Simulation summary

| formula | symmetry | system | experiment | theory | remark | result |
|---|---|---|---|---|---|---|
| Cu2CdSiS4 | I-42m | - | - | the study of doping limits (r2SCAN, against HSE06's band edges) | - | n-type Fermi-level pinning position below the conduction band edge 0.90 eV; p-type pinning energy relative to the VBM 0.20 eV; doping limit (lesser of n-type and p-type) 0.20 eV |
| VFe4Co intermetallic | P4/mmm | - | - | r2SCAN meta-GGA | - | largest local moment 2.96 μ_B; spontaneous magnetization 1.72 T; magnitude of the spin polarisation of the Fermi-level density of states 22 % |
| BiInSe3 (bismuth indium selenide) | R3m | - | - | vdW-DF-cx | - | magnetic moment 0.00 Bohr magnetons per atom |
| VGa15Bi8P8 (vanadium gallium bismuth phosphide) | C2 | (10-1)-oriented surface | - | r2SCAN+rVV10 | - | surface energy per unit area 0.83 J m-2 |
| LaNiIr intermetallic | Imma | - | - | r2SCAN meta-GGA | - | bulk modulus B_0 148 GPa |
| Mg2MnWO6 (magnesium manganese tungsten oxide) | P-1 | - | - | r2SCAN+U, for its lowest face | - | E_surf 1.03 J m-2; E_vac − E_VBM for this surface 4.88 eV |
| α-WB | I41/amd | - | WB (β, orthorhombic Bf CrB-type, Cmcm): Young's modulus = 608 GPa | r2SCAN meta-GGA | - | modulus of rigidity 221 GPa; modulus of elasticity 550 GPa |
| GdTiO3Cl | C2/m | - | - | a search for hops corrected in HSE06 (with a learned potential, which alone relaxed some or all structures) | - | lowest barrier to long-range interstitial Cu migration with the HSE06 hybrid functional 0.678 eV |
| Sm2Ti2O7 | Fd-3m | - | - | derived from a search for surface states (r2SCAN) | 4f levels left out | fraction of the bulk semilocal band gap retained at the surface 91 % |
| BaBe(AsO4)F | Cc | (010)-oriented surface | - | r2SCAN+rVV10 | - | CBM depth below vacuum (semi-local functional) 2.41 eV; ionisation energy I at the semilocal level 7.85 eV |
| Mg3HgSe4 (magnesium mercury selenide) | P-43m | - | - | r2SCAN meta-GGA | - | electronic contribution to the dielectric constant from r2SCAN 5.33 |
| Be32Se31Cl | P-43m | - | - | r2SCAN meta-GGA | - | magnetic moment 0.00 Bohr magnetons per atom |
| Sr2Ta2O7 (strontium tantalum oxide) | Cmcm | - | - | HSE06 with spin-orbit coupling where it matters, over all directions | - | effective mass of electrons 0.96 mₑ |
| Y4O4S3 | Amm2 | - | - | an optimally tuned hybrid (PBE-based, with a spin-orbit correction) | - | excess of the minimum direct energy gap over E_g as predicted by the optimally tuned hybrid 0.00 eV |
| pyrite-type PtSb2 | Pa-3 | - | - | r2SCANh | - | magnetic moment 0.00 Bohr magnetons per atom |
| BaV10O15 (barium vanadium oxide) | Cmce | (210)-oriented surface | - | r2SCAN+U | - | E_ad of H2O on a metal(loid) cation -1.34 eV; E_ad of NH3 on a metal(loid) cation -1.26 eV; ΔΔE_ads(H2O − NH3) at a metal/metalloid ion site -0.08 eV |